Calculated properties

According to r2SCAN molecular dynamics, a recoiling B atom in BN (hexagonal BN structure, bonded to 3 N, 192-atom cell at 0 K, at r2SCAN+rVV10's lattice, kicked along [0.37 -1 0.63 0.62], 58° from pointing at a bonded neighbour, on a line that passes 0.6 Å from the N atom 4.1 Å ahead) (remark: not checked against measurements) has an energy stored in the relaxed damage (after a recoil of 42.8 eV) of 15.39 eV. According to HSE06 on r2SCAN geometries, a recoiling Ga atom in GaN in P63mc (wurtzite structure, bonded to 4 N, 192-atom cell at 0 K, kicked along [0.78 0.11 -0.89 -1], 52° from pointing at a bonded neighbour, on a line that passes 1.1 Å from the Ga atom 4.4 Å ahead, one trajectory after a recoil of 29.7 eV) (remark: not checked against measurements) has an energy stored in the relaxed damage of 11.38 eV. According to PBEsol on r2SCAN geometries, a recoiling As atom in InGaAs2 (CuAu-ordered zinc blende structure, bonded to 2 Ga and 2 In, 144-atom cell at 0 K, kicked along [1 -0.03 0.14], 47° from pointing at a bonded neighbour, on a line that passes 1.8 Å from the Ga atom 4.5 Å ahead, one trajectory after a recoil of 11.9 eV) (remark: not checked against measurements) has an energy stored in the relaxed damage of 4.84 eV. At the r2SCAN molecular dynamics level, a lattice P atom given an initial recoil energy in cubic InP in F-43m (T = 0 K, 144 atoms, CN = 4 (In), initial velocity along [-0.2 -1 -0.57], 29° off the PKA→bonded neighbor vector, impact parameter b = 1.2 Å to In 2.2 Å ahead) (remark: not checked against measurements) shows an energy stored in the relaxed damage (after a recoil of 14.3 eV) of 5.24 eV. According to r2SCAN, a lattice S atom given an initial recoil energy in WS2 (2H stacking, 3 W nearest neighbours, 0 K, 168-atom cell with r2SCAN+rVV10 lattice parameters, initial velocity roughly 3° from [11-20], at 47° to a bond, line of flight passing 0.2 Å from the S atom 3.2 Å ahead, individual trajectory for a 24.8 eV recoil) (remark: not checked against measurements) has an energy stored in the relaxed damage of 6.46 eV. According to r2SCAN, a lattice Te atom given an initial recoil energy in Sb2Te3 (tetradymite-type (R-3m), 6-fold Sb coordination of the PKA, 140 atoms, 0 K, r2SCAN+rVV10 lattice constants, PKA launched ~3° from the bond vector to one neighbour, 3° from the nearest PKA→neighbour bond vector, polar angle 132° from c, passing 0.2 Å from the Sb atom 3.2 Å along its path, one run with E_PKA = 9.09 eV) (remark: not checked against measurements) has an energy stored in the relaxed damage of 1.10 eV. At the HSE06 on r2SCAN geometries level, a lattice O atom given an initial recoil energy in InGaZnO4 (layered, Ga/Zn-ordered structure, axes b < a < c, bonded to 3 In and 1 Zn, 182-atom cell at 0 K, kicked about 3° off [001], 60° from pointing at a bonded neighbour, on a line that passes 1.7 Å from the Zn atom 4.1 Å ahead, one trajectory after a recoil of 14.3 eV) (remark: not checked against measurements) shows an energy stored in the relaxed damage of 6.02 eV. At the PBEsol on r2SCAN geometries level, a lattice O atom given an initial recoil energy in SiO2 (α-quartz structure, PKA coordinated by 2 Si, 180-atom supercell, T = 0 K, recoil direction ~3° from [10-10] and 28° from the direction to a bonded neighbor, impact parameter 0.8 Å to the Si atom 1.4 Å ahead, single trajectory at a PKA energy of 35.7 eV) (remark: not checked against measurements) shows an energy stored in the relaxed damage of 5.12 eV. At the HSE06 on r2SCAN geometries level, a lattice F atom given an initial recoil energy in AlF3 (α-AlF3 lattice, atom bound to 2 Al, 176-atom simulation cell, 0 K, knock-on along [-0.58 -0.37 0.94 1], 82° from the nearest bond direction, trajectory line passing 0.9 Å from the F atom 2.8 Å in front, single simulation with 18.8 eV given to the recoil) (remark: not checked against measurements) shows an energy stored in the relaxed damage of 5.36 eV.